{"compound": "CuCo4InTe8 (copper cobalt indium telluride)", "space_group": "F-43m", "method": "HSE", "remark": "k-mesh untested", "BTE-calculated a-axis lattice thermal conductivity κL at T = 300 K at the HSE06 level [W/(m K)]": 6.62, "lattice contribution to the thermal conductivity along b at 300 K (Boltzmann transport, HSE06 hybrid functional) [W/(m K)]": 6.62, "c-axis lattice thermal conductivity at 300 K from the Boltzmann transport equation with HSE06 [W/(m K)]": 6.62, "average lattice thermal conductivity without isotope scattering at 300 K from the Boltzmann transport equation using HSE06 [W/(m K)]": 6.71, "κph at 300 K along the most thermally conductive direction, from the BTE at the HSE06 level [W/(m K)]": 6.62}
{"compound": "In2Te2S", "space_group": "Imm2", "method": "HSE", "BTE-calculated a-axis lattice thermal conductivity κL at T = 300 K at the HSE06 level [W/(m K)]": 5.76, "lattice contribution to the thermal conductivity along b at 300 K (Boltzmann transport, HSE06 hybrid functional) [W/(m K)]": 2.67, "c-axis lattice thermal conductivity at 300 K from the Boltzmann transport equation with HSE06 [W/(m K)]": 2.21, "phonon MFP at 50% of cumulative κL at 300 K from the HSE06 Boltzmann transport equation [nm]": 46.0, "average lattice thermal conductivity without isotope scattering at 300 K from the Boltzmann transport equation using HSE06 [W/(m K)]": 3.58, "fraction of the scattering of heat-carrying phonons arising from four-phonon (4ph) processes in an HSE06 Boltzmann transport calculation at 300 K [%]": 24.8}
{"compound": "Ca3GaAs3", "space_group": "Pnma", "method": "HSE", "BTE-calculated a-axis lattice thermal conductivity κL at T = 300 K at the HSE06 level [W/(m K)]": 1.49, "lattice contribution to the thermal conductivity along b at 300 K (Boltzmann transport, HSE06 hybrid functional) [W/(m K)]": 2.94, "c-axis lattice thermal conductivity at 300 K from the Boltzmann transport equation with HSE06 [W/(m K)]": 1.23, "phonon MFP at 50% of cumulative κL at 300 K from the HSE06 Boltzmann transport equation [nm]": 15.3, "average lattice thermal conductivity without isotope scattering at 300 K from the Boltzmann transport equation using HSE06 [W/(m K)]": 1.90, "fraction of the scattering of heat-carrying phonons arising from four-phonon (4ph) processes in an HSE06 Boltzmann transport calculation at 300 K [%]": 6.0}
{"compound": "Nd3TmO6", "space_group": "R-3", "method": "HSE", "BTE-calculated a-axis lattice thermal conductivity κL at T = 300 K at the HSE06 level [W/(m K)]": 10.09, "lattice contribution to the thermal conductivity along b at 300 K (Boltzmann transport, HSE06 hybrid functional) [W/(m K)]": 10.09, "c-axis lattice thermal conductivity at 300 K from the Boltzmann transport equation with HSE06 [W/(m K)]": 9.12, "phonon MFP at 50% of cumulative κL at 300 K from the HSE06 Boltzmann transport equation [nm]": 117.8, "average lattice thermal conductivity without isotope scattering at 300 K from the Boltzmann transport equation using HSE06 [W/(m K)]": 9.83, "fraction of the scattering of heat-carrying phonons arising from four-phonon (4ph) processes in an HSE06 Boltzmann transport calculation at 300 K [%]": 2.7}